Calculated properties

wurtzite AlN with Zn on 16.7% of the cation sites and Si on 16.7% of the cation sites, (0001) film at -2% biaxial strain, one quasi-random Al32Zn8Si8N48 cell, uniform polarization reversal through the layered hexagonal structure / r2SCAN (remark: not checked against measurements) / switching barrier 626.3 meV per formula unit / energy of the reversed state relative to the start, with the dopants left in place 0.3 meV per formula unit / spontaneous polarization (half the charge switched along c) 146.9 μC/cm²
amorphous Ga2O3, Ga atom (with a share of the trapped electrons; neighbours O at 1.87, 1.91 and 1.91 Å; nearest metal Ga at 2.49 Å; 1.65 Å from the defect) at an O vacancy holding one H (charge -1; as H on metal; the missing O was bonded to 3 Ga; nearest metals Ga at 1.4 Å, Ga at 1.7 Å, Ga at 2.1 Å, Ga at 3.1 Å and Ga at 3.5 Å) / r2SCAN (remark: such values missed their lab check; a learned potential made the glass; metals trap two of the electrons) / quadrupole coupling C_Q of ⁷¹Ga -11.5 MHz / field-gradient asymmetry η 0.26
amorphous In-Ga-Zn oxide (In:Ga:Zn = 3:2:1), O atom (bonded to 1 In and 2 Ga; 2.50 Å from the defect) at an O vacancy holding one H (charge +1; as H on metal; the missing O was bonded to 1 In, 1 Ga and 1 Zn; nearest metals Ga at 1.8 Å, Zn at 1.9 Å, In at 2.3 Å, Ga at 3.2 Å and Ga at 3.5 Å) / HSE06 on r2SCAN geometries (remark: such values missed their lab check; a learned potential made the glass) / quadrupole coupling C_Q of ¹⁷O 5.93 MHz
hexagonal wurtzite CdS (P6₃mc) containing 5.5×10²⁰ Br per cm³ on S sites, 2.78% of them, periodically arranged neutral impurities, cell dimensions from r2SCAN+rVV10 for the undoped crystal, no spin-orbit interaction / TASK on r2SCAN geometries (remark: not checked against measurements) / dopant scattering potential for electrons (rms matrix element times cell volume, between states 0.47 Å⁻¹ apart and 0.85 eV from the band edge) 70 eV Å³
the reaction N2H4* → 2 NH2* on Ru(10-15) precovered with 1.2 chd per nm², 1.69 nm² cell, chd: 1,3-cyclohexadiene / r2SCAN+rVV10//rev-vdW-DF2 (remark: not checked against measurements) / reaction energy (each species adsorbed separately) -2.66 eV
gaseous SOCl, name: chlorooxosulfur / binary-encounter-Bethe (BEB) theory on G0W0 levels//ωB97X-D3(BJ) (remark: not checked against measurements) / electron-impact ionization rate coefficient (Maxwellian electrons, kT = 2 eV) 1.3e-16 m³/s / electron-impact ionization rate coefficient (Maxwellian electrons, kT = 3 eV) 1.2e-15 m³/s / electron-impact ionization rate coefficient (Maxwellian electrons, kT = 5 eV) 9e-15 m³/s / electron-impact ionization rate coefficient (Maxwellian electrons, kT = 10 eV) 5.1e-14 m³/s
gas-phase ligand exchange between HfH3(CH3O) and BH3 to form HfH4 and BH2OCH3 / ωB97X-D3(BJ) / reaction entropy at 298 K and 1 bar -8.5 J/(mol K) / zero-point contribution to the reaction enthalpy 3.2 kJ/mol
anatase (TiO2), Co dopant on a Ti site, N↑ − N↓ equivalent to 1 μB at q = 0 and 2 μB at q = -1, higher-lying local minimum at q = -1 / HISS (remark: the same atoms are lower as another defect; a lower electronic state was found; this method missed its lab check) / transition level above valence band (0/-1) 1.56 eV / transition level below conduction band (0/-1) 2.91 eV
the aqueous equilibrium [Y(H2O)8]³⁺ + C2H4O7P2⁴⁻ ⇌ [Y(C2H4O7P2)(H2O)4]⁻ + 4 H2O, ligand, in any protonation state: 1-hydroxyethane-1,1-diphosphonate / ωB97M-V/SMD//B3LYP-D4 with 12 explicit outer waters (remark: this method missed its lab check; the method's mean absolute error on like measurements is 2.5 log units) / log10 of the binding constant at 25 °C 14.8 / standard Gibbs energy of reaction at 25 °C -84.4 kJ/mol
a-In–Ga–Zn–O with cation ratio In:Ga:Zn = 1:4:1, O atom (neighbours Ga at 1.85 Å (which has 4 O), Ga at 1.85 Å (4 O), Ga at 1.92 Å (5 O)), undefected host, quenched structure no. 1, broadening width 1 eV, energies corrected to reproduce the experimental peak in ZnO / LAK with a full core hole on r2SCAN geometries (remark: not checked against measurements; a learned potential made the glass) / peak cross-section of the O K-edge absorption (the only peak) 1.21 Mb
cubic zinc-blende AlN with 4.17% of the cations substituted by Sr and 4.17% by Hf, zero stress, one Al44Sr2Hf2N48 special quasirandom structure (SQS) / LDA (remark: not checked against measurements) / energy relative to the wurtzite phase 70.0 meV per formula unit
outward hopping of N atoms at the stepped (211) facet of Rh, 4 N* per cell, areal density 5.6 nm⁻², weakest-binding N emerging from its minimum-energy site ≤ 2.15 Å deep to its minimum-energy surface site, other N* staying adsorbed / r2SCAN+rVV10 on rescaled rev-vdW-DF2 geometries (remark: not checked against measurements; the slab may have a lower magnetic state) / overall barrier (without zero-point energy) 0.27 eV
Al(CH3)2_ads + CuCl_ads → Al(CH3)2Cl_ads + Cu_ads on mixed Al/Cu-terminated θ-CuAl2(101) / harmonic transition-state theory on RPBE//rev-vdW-DF2 (remark: the saddle is only one stage's, and another may be higher; DFT didn't follow the whole path) / log10 of the forward rate constant in s⁻¹ (200 °C, per site at unit coverages) 11.0 / log10 of the forward rate constant in s⁻¹ (300 °C, per site at unit coverages) 11.1 / log10 of the forward rate constant in s⁻¹ (400 °C, per site at unit coverages) 11.1 / log10 of the backward rate constant in s⁻¹ (300 °C, per site at unit coverages) 9.8
AbbA–CbbC-stacked antiparallel homobilayer of GaSe-type AlS, stacking listed bottom to top, anions in uppercase / r2SCAN+rVV10 (remark: not checked against measurements) / energy relative to AbbA BaaB stacking 3.80 meV per unit cell
bare θ-TaN(0001), Ta termination, ordered monolayer of the phosphonic acid C6H7O3P (R-PO(OH)2 → RPO3H* + ½ H2, R = phenyl) / rev-vdW-DF2 (remark: this kind of calculation missed its lab check; at one density or more, a packing with broken molecules is lower, so the layer may not last; at one density or more, not every molecule is bonded to the surface; at one density or more, a ring has leant over, and binds through its carbons; at one density or more, a proton has passed between the heads, so the equation gives their average form; at one density or more, a packing that reacted further is lower, so the layer may not last) / packing density with the lowest energy per molecule (out of 3.36, 3.84 and 4.48) 3.84 molecules/nm²
h-BN [P63/mmc], vacancy of B, net spin 1 μB at charge 0 and 2 μB at charge -1 / HSE06 + one-dimensional multiphonon theory (remark: may be a broken-symmetry spin state; other routes probably dominate; such values missed their lab check badly, and real capture can be far faster) / direct multiphonon capture cross-section at 300 K (hole capture at charge -1) 6.6e-21 cm² / direct multiphonon capture cross-section at 150 K (hole capture at charge -1) 1e-20 cm² / direct multiphonon capture cross-section at 450 K (hole capture at charge -1) 6.9e-21 cm² / direct multiphonon capture coefficient at 300 K (hole capture at charge -1) 5e-14 cm³/s / activation energy of the capture cross-section near 300 K (hole capture at charge -1) -0.01 eV